First-principles data

According to r2SCAN meta-GGA, SrPt(PO₄)₂ (space group C2/c, no. 15) has a P–O nearest-neighbor distance of 1.51 Å, a Pt–O nearest-neighbor distance of 1.97 Å and a Sr–O nearest-neighbor distance of 2.59 Å. At the r2SCAN meta-GGA level, ScCuAu₄ (space group P4/mmm, no. 123) shows a nearest-neighbour spacing d(Au–Au) of 2.71 Å, a Cu–Au nearest-neighbor distance of 2.78 Å and a Sc–Au nearest-neighbor distance of 2.86 Å. At the r2SCAN meta-GGA level, Mg₅Ag₂ (space group Ibam, no. 72) shows a Mg–Ag nearest-neighbor distance of 2.80 Å. According to r2SCAN meta-GGA, Sc6Ir5Zn (space group Immm) has a Sc–Ir nearest-neighbor distance of 2.78 Å and a Sc–Zn nearest-neighbor distance of 2.81 Å. According to r2SCAN meta-GGA, Ti3Fe5As4 (space group Pm) has a Fe–As nearest-neighbor distance of 2.39 Å and a Ti–As nearest-neighbor distance of 2.58 Å. At the r2SCAN meta-GGA level, Pt2Ag2Au3 (space group C2/m) shows a nearest-neighbour spacing d(Ag–Ag) of 2.81 Å and a Pt–Au nearest-neighbor distance of 2.81 Å. According to r2SCAN meta-GGA, ScPdCuSi2 (space group I-4m2) has a nearest-neighbour spacing d(Si–Si) of 2.27 Å, a Cu–Si nearest-neighbor distance of 2.40 Å, a Pd–Si nearest-neighbor distance of 2.40 Å and a Sc–Si nearest-neighbor distance of 2.97 Å. At the r2SCAN+U level, Tl2SrMnF6 (space group Pmmn) shows a Mn–F nearest-neighbor distance of 2.09 Å, a Sr–F nearest-neighbor distance of 2.37 Å and a Tl–F nearest-neighbor distance of 2.70 Å. According to r2SCAN+rVV10, Sn₂As₂Se₅ (space group P3̄m1, no. 164) has an As–Se nearest-neighbor distance of 2.65 Å and a Sn–Se nearest-neighbor distance of 2.91 Å. At the r2SCAN+rVV10 level, C4H18Cl4MnN8O4 (space group P21/c) shows an O–H nearest-neighbor distance of 0.98 Å, a N–H nearest-neighbor distance of 1.01 Å, a C–O nearest-neighbor distance of 1.24 Å, a C–N nearest-neighbor distance of 1.32 Å, a H–Cl nearest-neighbor distance of 2.14 Å and a Mn–O nearest-neighbor distance of 2.18 Å. At the r2SCAN meta-GGA level, ScPd₈In₂ (space group C2/m, no. 12) shows a Pd–In nearest-neighbor distance of 2.69 Å, a Sc–Pd nearest-neighbor distance of 2.73 Å and a nearest-neighbour spacing d(Pd–Pd) of 2.75 Å. At the r2SCAN meta-GGA level, La₂Ir₄AlSi₃ (space group P4̄m2, no. 115) shows an Ir–Si nearest-neighbor distance of 2.44 Å, an Ir–Al nearest-neighbor distance of 2.50 Å and a La–Ir nearest-neighbor distance of 3.17 Å. At the r2SCAN+U level, InCrVF₆ (space group P312, no. 149) shows a Cr–F nearest-neighbor distance of 1.93 Å, a V–F nearest-neighbor distance of 2.09 Å and an In–F nearest-neighbor distance of 2.74 Å. At the r2SCAN+rVV10 level, K₅SrTaP₄ (space group Cc, no. 9) shows a Ta–P nearest-neighbor distance of 2.39 Å, a Sr–P nearest-neighbor distance of 3.09 Å and a K–P nearest-neighbor distance of 3.19 Å. According to r2SCAN+U, ZnNi₂WO₆ (space group R3, no. 146) has a W–O nearest-neighbor distance of 1.84 Å, a Zn–O nearest-neighbor distance of 1.95 Å and a Ni–O nearest-neighbor distance of 2.02 Å. At the r2SCAN meta-GGA level, NaLi₂(CO₃)₂ (space group P1̄, no. 2) shows a C–O nearest-neighbor distance of 1.27 Å, a Li–O nearest-neighbor distance of 1.91 Å and a Na–O nearest-neighbor distance of 2.36 Å.